Within r²SCAN, an O atom (bonded to 2 In and 2 Zn; 3.50 Å from the defect) at an O vacancy with one H 3.4 Å away (charge -1; as H on metal; the missing O was bonded to 2 In, 1 Ga and 1 Zn; the metals nearest to the vacant site are In at 1.5 Å, In at 1.8 Å, In at 2.6 Å, In at 2.8 Å and Ga at 3.4 Å) in amorphous InGaZnO_x (In/Ga/Zn molar ratio 2/3/1) (remark: such values missed their lab check; a learned potential made the glass; metals trap two of the electrons, and in HSE06 such forms are almost never as stable as charge +1; the sign means little, as η is near 1) is found to have a ¹⁷O C_Q of 1.36 MHz and an asymmetry parameter η of the electric field gradient tensor of 0.90.
Within r²SCAN, niobium at the magnesium position in rutile MgF2 [No. 136] is found to have a Bader charge of the Nb atom in charge state +3 of 3.20 e, a Bader charge of the Nb atom in charge state +2 of 2.77 e, a Bader charge of the Nb atom in charge state +1 of 2.24 e and a Bader charge of the Nb atom in charge state 0 of 1.63 e.
An O atom (bonded to 2 Ga and 1 Zn; to 2 Ga and 2 Zn without the defect; 2.99 Å from the defect) at an O vacancy (charge 0; the missing O was bonded to 2 Ga and 1 Zn; nearest metals Ga at 1.4 Å, Ga at 1.6 Å, Zn at 2.4 Å, Ga at 3.1 Å and Ga at 3.3 Å) in amorphous gallium-zinc oxide (2:1 Ga:Zn) was studied in r²SCAN (remark: not checked against measurements; a learned potential made the glass; with the core hole its sign may differ), where its O 1s binding energy shift without final-state effects, relative to the O average in the defect-free film equals -0.63 eV and its O 1s BE shift (initial state only, same atom, defective minus pristine) equals -0.21 eV.
Within rev-vdW-DF2, an ordered monolayer of the phosphonic acid C4H11O3P (R-PO(OH)2 → RPO3* + H2, R = butyl) on uncoated RuAl(110) substrate (3.99 molecules/nm², 1 per cell) (remark: this kind of calculation missed its lab check; r2SCAN+rVV10's magnetism here may be an artefact; such changes were mostly too negative) is found to have a work function difference (coated minus uncoated) of -1.35 eV.
The complex formed by nitrogen at the oxygen position and strontium at the zirconium position in m-ZrO2 (charge -1, on the O site with 3 Zr at 2.05 to 2.16 Å, atom: N with 1 O at 1.53 Å, 3 Zr at 2.08 to 2.53 Å and 1 Sr at 2.68 Å, part of the defect) was studied in r²SCAN, where its N Bader charge q (ground state) equals -0.96 e.
A Zn atom (bonded to 4 O of the surface) of the adsorbed product of the step O-H* + O-ZnEt* → (O)2Zn* + C2H6 (earlier: ZnEt2 binds at O-H and loses Et as C2H6) on hydroxylated β-Ga2O3(010) (5.8 terminal OH/nm², 5.8 bridging OH/nm²) (θ = 0.73 nm⁻²) was studied in r²SCAN+rVV10 (remark: the product may have lower forms), where its shortest Zn–O bond length to the surface equals 1.91 Å, its length of the longest bond from zinc to surface oxygen equals 1.98 Å and its vertical offset Δz from the highest non-H atom of the pre-adsorption surface equals -0.5 Å.
Within RPBE//r²SCAN+rVV10, the reaction 1/2 Cl2(g) → Cl(surface) on Cl/InP(110) with 4.1 Cl atoms nm⁻² adsorbed on the originally clean surface (1.47 nm² surface cell) (remark: r2SCAN+rVV10 missed its lab check on metals; a rebuilt layer, which a real surface needn't reach) is found to have a mean energy of reaction for raising the coverage from 2.7 per nm² to this value of -1.53 eV.
Within PBEsol, Mg diffusion along the coincidence-site-lattice interface between Mo(110) and Ti-terminated TiN(111) (14:13 surface unit cells, twist angle 0.8°, in-plane strain in TiN of 0.2% and -2.7%) (remark: the same calculation in r2SCAN missed its lab check; an idealized interface) is found to have an excess energy of Mg on a substitutional site over the most favorable Mg configuration there of 0.00 eV, a ΔE(Mg_Mo–V_Mo) vs. the lowest-energy Mg configuration there of 2.46 eV and a Mg interstitial(cy) energy relative to the Mg ground-state configuration there of 4.78 eV.